Simulation summary

We ran r²SCAN+rVV10 with HSE06 band edges on F-43m CdS(110) on Pnma Sb2Se3(100) and found that its valence band lineup (CdS measured from Sb2Se3) is -0.577 eV and its conduction band lineup (CdS measured from Sb2Se3) is 0.192 eV. In the lab, the interface of CdS with Sb2Se3 shows a conduction band offset of 0.01 eV (Sb2Se3's edge is the higher, film, from valence band offset and separately derived band gaps, HAXPES Kraut method).